Computed values

compound; symmetry; system; expt.; theory; remark; result
In2GaN3; I-4m2; -; -; PBE+D3(BJ); -; mean atomic volume 14.4 Å^3/atom
InGaS2; -; sheet; -; GGA-PBE; doubtful; CBM depth below vacuum 4.70 eV
ordered Zr0.25Hf0.75O2; Pmmm; in the ZrTi3O8 lattice; -; GGA-PBEsol; -; "avg. NN distance r_NN 1.987 Å; Hf-site bond length averaged over the 6 nearest neighbours 1.995 Å"
HfTi2VO8; Pmmm; +3.6% shear strain between [010] and [001]; -; HSE; -; magnetic moment per atom 0.08 μB/atom
Cu2InScO4; P2/m; -; -; MACE-MPA-0 (machine-learned potential); -; "modulus of rigidity (Hill average) 34.83 GPa; VRH Young's modulus 95.25 GPa; Voigt-Reuss-Hill Poisson ratio ν_VRH 0.367; polycrystalline longitudinal elastic wave velocity v_l 5.604 km s⁻¹; polycrystalline transverse sound velocity 2.567 km s⁻¹; θ_D from the mean sound velocity 359.2 K"
Ga5AlN6; Cm; +1.5% isotropic strain within the (100) plane; -; HSE06@PBE; -; computed band-gap energy 3.02 eV
NbSiC2; P63mc; -; -; GGA-PBEsol; -; lowest ω_opt(Γ) (< 0 if imaginary) 83.73 1/cm
CuAu-ordered Ga0.5Al0.5As; P-4m2; -; -; GFN1-xTB (tight binding); -; energy relative to the C222 ordering 1.062 meV per atom
Y2InN3; P-3m1; -; -; GGA-PBEsol; doubtful; hole conductivity effective mass (directional harmonic mean) 0.550 m0
monoclinic sodium hydroxide; -; +2.25% isotropic strain within the (010) plane; -; PW91; -; CBM effective mass 0.49 m0
WC-type niobium nitride; -; (10-10) in-plane biaxial strain of -2.4%, no out-of-plane cell relaxation; -; PET-OMat-S (machine-learned potential); without LO-TO splitting; top zone-centre optical mode 598 1/cm
rutile SnO2; P42/mnm; -; bulk modulus 212.3 GPa (adiabatic); r²SCAN; -; bulk modulus K 210 GPa
Sr2HfGeO6; Fm-3m; at p = 5 GPa; -; GGA-PBEsol; -; bulk modulus K 209 GPa
WNbP2Cl2; P-6m2; on the lattice of WCrP2Cl2; -; GGA-PBE; -; computed band-gap energy 0.00 eV
CuPt-ordered In0.5Ga0.5P; -; -; band gap 1.8 eV (spontaneously ordered sample, approximate value); PBE+D3(BJ); -; computed band-gap energy 0.62 eV
ordered Ga0.4Al0.6As; I-4m2; -1.6% isotropic strain within the (001) plane; -; r2SCAN+D3(BJ); -; "hole conductivity effective mass (directional harmonic mean) 0.222 m0; elastic strain energy 4.566 meV per atom; average in-plane normal stress (+ tensile, − compressive) -2.170 GPa"